Calculated properties

## WMoSe$_{2}$S$_{2}$ (P$\bar{6}$m2)
r2SCAN meta-GGA results
remark: doubtful: it includes the strain energy of another functional's geometry
formation energy: -0.78 eV atom⁻¹

## YScAlN3 (I4mm)
optB86b-vdW results
remark: doubtful: it includes the strain energy of another functional's geometry
formation energy: -1.62 eV atom⁻¹

## HfSi4C5 (I-4)
PET-MAD-S 1.6 (machine-learned potential) results
formation energy: -0.25 eV atom⁻¹

## TaSiC$_{2}$ (P3m1)
GGA-PBE results
formation energy: 0.07 eV atom⁻¹

## RuCoGeSi (Pmn2$_{1}$)
vdW-DF-cx results
remark: doubtful: it includes the strain energy of another functional's geometry
formation energy: -0.32 eV atom⁻¹

## Ga4B2N3Sb3 (Cm)
GGA-PBEsol results
formation energy: 0.03 eV atom⁻¹

## chalcopyrite copper aluminium diselenide
PET-OMat-S (machine-learned potential) results
formation energy: -0.63 eV atom⁻¹

## SmCrS$_{3}$ (Pnma)
GGA-PBE results
formation energy: -1.69 eV atom⁻¹

## Co$_{2}$Ni$_{2}$GeSi (P$\bar{6}$m2)
PET-OMat-S (machine-learned potential) results
formation energy: -0.30 eV atom⁻¹

## YHfRu$_{2}$ (P4/mmm)
r2SCAN+rVV10 results
remark: doubtful: it includes the strain energy of another functional's geometry
formation energy: -0.61 eV atom⁻¹

## B3 hafnium mononitride
GGA-PBE results
formation energy: -1.46 eV atom⁻¹
experiment: HfN (Fm-3m): formation enthalpy = -369.2 kJ/mol (298.15 K)

## V$_{10}$ZnSn$_{7}$ (P$\bar{3}$1m)
GGA-PBE results
formation energy: 0.08 eV atom⁻¹

## YGaAl2N4 (C2/m)
DFT-LDA results
formation energy: -1.48 eV atom⁻¹

## Cd$_{3}$Be$_{3}$S$_{5}$Se (Cm)
PET-OMat-S (machine-learned potential) results
formation energy: -0.70 eV atom⁻¹

## K2MgF4 (I4/mmm)
GGA-PBE results
formation energy: -3.11 eV atom⁻¹

## Nb2AsP (Cc)
r2SCAN meta-GGA results
formation energy: -0.94 eV atom⁻¹

## Y$_{2}$LuScO$_{6}$ (R3), R3 chemical order, 23% hetero-pairs
SevenNet-l3i5 (machine-learned potential) results
formation energy: -3.54 eV atom⁻¹

## MoNi2Al (Fm-3m)
GGA-PBE results
formation energy: -0.20 eV atom⁻¹

## SrV$_{3}$O$_{8}$ (P2$_{1}$/m)
PBE+U results
formation energy: -2.60 eV atom⁻¹

## Li₄Eu₃TmSn₄ (P6₃mc, hexagonal)
PBE+U results
formation energy: -0.54 eV atom⁻¹

## PdNiSn$_{2}$ (Pmn2$_{1}$)
GGA-PBE results
remark: doubtful: it includes the strain energy of another functional's geometry
formation energy: -0.31 eV atom⁻¹

## zincblende tin(II) sulfide
GGA-PBEsol results
formation energy: -0.12 eV atom⁻¹
experiment: SnS (Pnma): formation enthalpy = -100 kJ/mol, or -0.518 eV/atom (298 K)

## barium calcium tungsten oxide (I4/m)
GGA-PBEsol results
formation energy: -2.93 eV atom⁻¹

## ZrNi$_{6}$Ge$_{3}$Si$_{3}$ (P$\bar{6}$m2)
r2SCAN meta-GGA results
formation energy: -0.40 eV atom⁻¹

## ZrMo$_{3}$N$_{4}$ (P$\bar{6}$m2), P3m1 chemical order, 6% hetero-pairs
r2SCAN meta-GGA results
formation energy: -0.69 eV atom⁻¹

## MgB$_{12}$C$_{2}$ (R$\bar{3}$m)
GGA-PBEsol results
formation energy: -0.03 eV atom⁻¹

## dimagnesium silicate (Pbam)
PBE+D4 results
remark: doubtful: it includes the strain energy of another functional's geometry
formation energy: -2.70 eV atom⁻¹
experiment: Mg2SiO4 (Pnma): formation enthalpy = -2174 kJ/mol (298 K)

## CaMnSe$_{2}$ (I4$_{1}$/amd)
r2SCAN meta-GGA results
remark: doubtful: it includes the strain energy of another functional's geometry
formation energy: -1.59 eV atom⁻¹

## Lu$_{2}$Ni$_{12}$As$_{7}$ (P$\bar{6}$)
GGA-PBE results
formation energy: -0.51 eV atom⁻¹

## CrCo$_{2}$Cu (R$\bar{3}$m)
GGA-PBE results
formation energy: 0.15 eV atom⁻¹

## W3VS7Se (P3m1)
GGA-PBE results
remark: doubtful: it includes the strain energy of another functional's geometry
formation energy: -0.83 eV atom⁻¹

## ordered Si$_{0.5}$Ge$_{0.5}$ (Cm)
GGA-PBE results
formation energy: 0.02 eV atom⁻¹